Calculated properties

| Crystal | Symmetry | Theory | Result |
|---|---|---|---|
| La2MgVO6 | P21/c | r2SCAN+U | lanthanum 5d occupation number per atom 1.1; VBM-referenced center of mass of the occupied La 5d partial DOS -3.96 eV; lanthanum 4f occupation number per atom 0.2; VBM-referenced center of mass of the occupied La 4f partial DOS -2.97 eV; vanadium 3d occupation number per atom 2.9; VBM-referenced center of mass of the occupied V 3d partial DOS -3.66 eV |
| tetragonal Ca<sub>2</sub>HfPt<sub>4</sub>Ge<sub>3</sub> | P-4m2 | DFT (r2SCAN) | hafnium 5d occupation number per atom 3.0; occupied Hf 5d band centre relative to E<sub>F</sub> -3.10 eV; platinum 5d occupation number per atom 9.0; occupied Pt 5d band centre relative to E<sub>F</sub> -4.03 eV; germanium 4s occupation number per atom 1.5; occupied Ge 4s band centre relative to E<sub>F</sub> -9.37 eV |
| monoclinic Zr<sub>5</sub>O<sub>2</sub>N | C2/c | DFT (r2SCAN) | zirconium 4d occupation number per atom 2.8; occupied Zr 4d band centre relative to E<sub>F</sub> -2.24 eV; oxygen 2p occupation number per atom 4.9; occupied O 2p band centre relative to E<sub>F</sub> -6.96 eV; nitrogen 2p occupation number per atom 4.1; occupied N 2p band centre relative to E<sub>F</sub> -4.94 eV |
| Hf2Zn3Ga | Fmmm | DFT (r2SCAN) | gallium 4p occupation number per atom 3.1; occupied Ga 4p band centre relative to E<sub>F</sub> -3.11 eV |
| monoclinic Cs<sub>3</sub>Y<sub>2</sub>PaSe<sub>6</sub> | C2/m | r2SCAN+rVV10 | cesium 5p occupation number per atom 6.0; occupied Cs 5p band centre relative to E<sub>F</sub> -10.60 eV; yttrium 4d occupation number per atom 1.8; protactinium 6d occupation number per atom 2.4; protactinium 5f occupation number per atom 1.9; occupied Pa 5f band centre relative to E<sub>F</sub> -1.44 eV |
| monoclinic AuInP<sub>2</sub> | C2/m | DFT (r2SCAN) | gold 5d occupation number per atom 9.5; occupied Au 5d band centre relative to E<sub>F</sub> -5.11 eV; indium 5s occupation number per atom 1.4; occupied In 5s band centre relative to E<sub>F</sub> -4.94 eV; indium 5p occupation number per atom 1.8; occupied In 5p band centre relative to E<sub>F</sub> -3.94 eV |
| trigonal Ag<sub>2</sub>FeF<sub>8</sub> | P-3m1 | r2SCAN+U | silver 4d occupation number per atom 9.3; occupied Ag 4d band centre relative to E<sub>F</sub> -2.44 eV; iron 3d occupation number per atom 5.5; occupied Fe 3d band centre relative to E<sub>F</sub> -5.96 eV; fluorine 2p occupation number per atom 5.6; occupied F 2p band centre relative to E<sub>F</sub> -2.98 eV |
| WMoSe3S | P3m1 | r2SCAN+rVV10 | tungsten 5d occupation number per atom 4.9; VBM-referenced center of mass of the occupied W 5d partial DOS -3.57 eV; molybdenum 4d occupation number per atom 5.2; VBM-referenced center of mass of the occupied Mo 4d partial DOS -3.00 eV; selenium 4p occupation number per atom 4.2; VBM-referenced center of mass of the occupied Se 4p partial DOS -3.57 eV |
| Ba6Gd2W3O18 | R-3m | DFT (r2SCAN) | barium 5p occupation number per atom 5.9; VBM-referenced center of mass of the occupied Ba 5p partial DOS -10.87 eV; gadolinium 5d occupation number per atom 1.4; VBM-referenced center of mass of the occupied Gd 5d partial DOS -2.61 eV; gadolinium 4f occupation number per atom 7.1; VBM-referenced center of mass of the occupied Gd 4f partial DOS -1.84 eV |
| rhombohedral Rh<sub>3</sub>ZnIn<sub>3</sub> | R-3m | DFT (r2SCAN) | indium 5p occupation number per atom 2.1; occupied In 5p band centre relative to E<sub>F</sub> -3.86 eV |
| tetragonal CsRbIn<sub>2</sub>Cl<sub>8</sub> | I-4 | r2SCAN+rVV10 | indium 5p occupation number per atom 1.3; chlorine 3p occupation number per atom 5.5; VBM-referenced center of mass of the occupied Cl 3p partial DOS -0.91 eV |
| orthorhombic Zn<sub>2</sub>CrO<sub>4</sub> | Imma | r2SCAN+U | zinc 3d occupation number per atom 9.9; occupied Zn 3d band centre relative to E<sub>F</sub> -5.04 eV; chromium 3d occupation number per atom 3.9; occupied Cr 3d band centre relative to E<sub>F</sub> -3.12 eV; oxygen 2p occupation number per atom 5.1; occupied O 2p band centre relative to E<sub>F</sub> -3.54 eV |
| monoclinic La<sub>6</sub>C<sub>2</sub>O<sub>2</sub>N | C2/m | DFT (r2SCAN) | lanthanum 5d occupation number per atom 1.7; occupied La 5d band centre relative to E<sub>F</sub> -2.25 eV; lanthanum 4f occupation number per atom 0.2; occupied La 4f band centre relative to E<sub>F</sub> -2.26 eV; carbon 2p occupation number per atom 3.1; occupied C 2p band centre relative to E<sub>F</sub> -1.52 eV |
| Fe3PdP4 | Pm | DFT (r2SCAN) | iron 3d occupation number per atom 7.1; occupied Fe 3d band centre relative to E<sub>F</sub> -2.27 eV; palladium 4d occupation number per atom 9.0; occupied Pd 4d band centre relative to E<sub>F</sub> -4.80 eV; phosphorus 3p occupation number per atom 3.5; occupied P 3p band centre relative to E<sub>F</sub> -5.20 eV |
| NaGd3Ti2Sb2O14 | C2/m | DFT (r2SCAN) | antimony 5s occupation number per atom 0.7; VBM-referenced center of mass of the occupied Sb 5s partial DOS -8.23 eV; antimony 5p occupation number per atom 1.0; VBM-referenced center of mass of the occupied Sb 5p partial DOS -4.98 eV; oxygen 2p occupation number per atom 5.0; VBM-referenced center of mass of the occupied O 2p partial DOS -2.42 eV |
| Ti2CoAl | I4/mmm | DFT (r2SCAN) | titanium 3d occupation number per atom 2.9; occupied Ti 3d band centre relative to E<sub>F</sub> -1.52 eV; cobalt 3d occupation number per atom 7.9; occupied Co 3d band centre relative to E<sub>F</sub> -2.32 eV; aluminum 3p occupation number per atom 2.7; occupied Al 3p band centre relative to E<sub>F</sub> -2.92 eV |
| cubic Ga<sub>7</sub>AlSb<sub>8</sub> | F-43m | r2SCAN+rVV10 | antimony 5p occupation number per atom 3.4; VBM-referenced center of mass of the occupied Sb 5p partial DOS -2.99 eV |
| orthorhombic In<sub>12</sub>Ga<sub>4</sub>Rh<sub>2</sub>O<sub>15</sub> | Pmn2<sub>1</sub> | DFT (r2SCAN) | gallium 4p occupation number per atom 0.8; VBM-referenced center of mass of the occupied Ga 4p partial DOS -4.70 eV; rhodium 4d occupation number per atom 8.4; VBM-referenced center of mass of the occupied Rh 4d partial DOS -1.85 eV; oxygen 2p occupation number per atom 4.9; VBM-referenced center of mass of the occupied O 2p partial DOS -3.76 eV |
| orthorhombic TlSmMo<sub>2</sub>O<sub>8</sub> | Pbcn | DFT (r2SCAN) | molybdenum 4d occupation number per atom 3.4; VBM-referenced center of mass of the occupied Mo 4d partial DOS -4.04 eV; oxygen 2p occupation number per atom 4.7; VBM-referenced center of mass of the occupied O 2p partial DOS -2.32 eV |
| trigonal CsCu<sub>3</sub>S<sub>2</sub> | P-3m1 | r2SCAN+rVV10 | cesium 5p occupation number per atom 6.0; VBM-referenced center of mass of the occupied Cs 5p partial DOS -8.42 eV; copper 3d occupation number per atom 9.7; VBM-referenced center of mass of the occupied Cu 3d partial DOS -2.18 eV; sulfur 3p occupation number per atom 5.0; VBM-referenced center of mass of the occupied S 3p partial DOS -3.50 eV |
| monoclinic In<sub>2</sub>Sn<sub>3</sub>Br<sub>8</sub> | C2/m | r2SCAN+rVV10 | indium 5s occupation number per atom 1.9; VBM-referenced center of mass of the occupied In 5s partial DOS -2.76 eV; indium 5p occupation number per atom 0.9; tin 5s occupation number per atom 1.9; VBM-referenced center of mass of the occupied Sn 5s partial DOS -5.58 eV; tin 5p occupation number per atom 1.5 |
| rhombohedral Sc<sub>2</sub>GeP | R-3m | DFT (r2SCAN) | phosphorus 3p occupation number per atom 4.0; occupied P 3p band centre relative to E<sub>F</sub> -2.84 eV |
| C9H4S4 | C2/c | r2SCAN+rVV10 | carbon 2p occupation number per atom 3.1; hydrogen 1s occupation number per atom 0.7; VBM-referenced center of mass of the occupied H 1s partial DOS -6.03 eV; sulfur 3p occupation number per atom 4.0; VBM-referenced center of mass of the occupied S 3p partial DOS -3.71 eV |
| monoclinic CsRbTl<sub>2</sub>Br<sub>4</sub> | P2/m | r2SCAN+rVV10 | cesium 5p occupation number per atom 6.0; VBM-referenced center of mass of the occupied Cs 5p partial DOS -7.08 eV; rubidium 4p occupation number per atom 6.0; VBM-referenced center of mass of the occupied Rb 4p partial DOS -9.75 eV; thallium 6s occupation number per atom 2.0; VBM-referenced center of mass of the occupied Tl 6s partial DOS -3.42 eV |
| Nb3V3Rh2 | R32 | DFT (r2SCAN) | niobium 4d occupation number per atom 4.3; occupied Nb 4d band centre relative to E<sub>F</sub> -2.40 eV; vanadium 3d occupation number per atom 3.8; occupied V 3d band centre relative to E<sub>F</sub> -1.74 eV; rhodium 4d occupation number per atom 8.1; occupied Rh 4d band centre relative to E<sub>F</sub> -3.49 eV |
| monoclinic GeIrSe | P2<sub>1</sub> | DFT (r2SCAN) | germanium 4s occupation number per atom 1.5; VBM-referenced center of mass of the occupied Ge 4s partial DOS -8.21 eV; germanium 4p occupation number per atom 2.5; VBM-referenced center of mass of the occupied Ge 4p partial DOS -3.19 eV; iridium 5d occupation number per atom 7.9; VBM-referenced center of mass of the occupied Ir 5d partial DOS -2.89 eV |
| monoclinic Sr<sub>2</sub>LuPaO<sub>6</sub> | P2<sub>1</sub>/c | DFT (r2SCAN) | protactinium 5f occupation number per atom 1.5; VBM-referenced center of mass of the occupied Pa 5f partial DOS -1.59 eV; oxygen 2p occupation number per atom 4.9; VBM-referenced center of mass of the occupied O 2p partial DOS -1.79 eV |
| tetragonal WPd<sub>12</sub>In<sub>3</sub> | P4/mmm | DFT (r2SCAN) | tungsten 5d occupation number per atom 4.6; occupied W 5d band centre relative to E<sub>F</sub> -3.63 eV; palladium 4d occupation number per atom 9.3; occupied Pd 4d band centre relative to E<sub>F</sub> -2.87 eV; indium 5s occupation number per atom 1.1; occupied In 5s band centre relative to E<sub>F</sub> -5.92 eV |
| monoclinic CsBC<sub>2</sub>F<sub>8</sub> | P2<sub>1</sub>/m | DFT (r2SCAN) | cesium 5p occupation number per atom 6.0; VBM-referenced center of mass of the occupied Cs 5p partial DOS -5.40 eV; boron 2p occupation number per atom 1.4; VBM-referenced center of mass of the occupied B 2p partial DOS -4.51 eV; carbon 2p occupation number per atom 1.7; VBM-referenced center of mass of the occupied C 2p partial DOS -6.61 eV |
| tetragonal aluminum antimonide (AlSb) | P4<sub>2</sub>/mnm | r2SCAN+rVV10 | aluminum 3p occupation number per atom 1.9; antimony 5s occupation number per atom 1.4; VBM-referenced center of mass of the occupied Sb 5s partial DOS -9.46 eV; antimony 5p occupation number per atom 3.7; VBM-referenced center of mass of the occupied Sb 5p partial DOS -2.56 eV |
| tetragonal Ba<sub>3</sub>Sc<sub>2</sub>O<sub>5</sub>I<sub>2</sub> | I4/mmm | r2SCAN+rVV10 | barium 5p occupation number per atom 5.9; VBM-referenced center of mass of the occupied Ba 5p partial DOS -10.96 eV; scandium 3d occupation number per atom 1.3; VBM-referenced center of mass of the occupied Sc 3d partial DOS -2.31 eV; oxygen 2p occupation number per atom 5.2; VBM-referenced center of mass of the occupied O 2p partial DOS -1.79 eV |
| monoclinic CoAu<sub>2</sub>InO<sub>6</sub> | C2/c | r2SCAN+U | cobalt 3d occupation number per atom 7.1; VBM-referenced center of mass of the occupied Co 3d partial DOS -2.44 eV; gold 5d occupation number per atom 8.8; VBM-referenced center of mass of the occupied Au 5d partial DOS -4.04 eV; indium 5s occupation number per atom 0.6; VBM-referenced center of mass of the occupied In 5s partial DOS -5.24 eV |